Computed values

V6FeRh in Cmmm was studied in r2SCAN, where its states at the Fermi level equals 0.68 per eV per atom.

In2 La1 Mg2 Zn2 in R-3m, no. 166 was studied in r2SCAN, where its states at the Fermi level equals 0.24 per eV per atom.

Within r2SCAN, Cr3Rh4Si in I4/mmm is found to have a states at the Fermi level of 0.71 per eV per atom.

In1 Nb1 Pt6 in P4/mmm, no. 123 was studied in r2SCAN, where its states at the Fermi level equals 0.15 per eV per atom.

Within r2SCAN, Ag2 Au3 La2 in Cmcm, no. 63 is found to have a states at the Fermi level of 0.54 per eV per atom.

La6NiTe2 in P-62m was studied in r²SCAN+rVV10, where its states at the Fermi level equals 0.97 per eV per atom.

Au1 Ca2 In8 in P4/mmm, no. 123 was studied in r2SCAN, where its states at the Fermi level equals 0.41 per eV per atom.

Within r2SCAN, Co3 Cu1 Sc4 in P4/mmm, no. 123 is found to have a states at the Fermi level of 0.46 per eV per atom.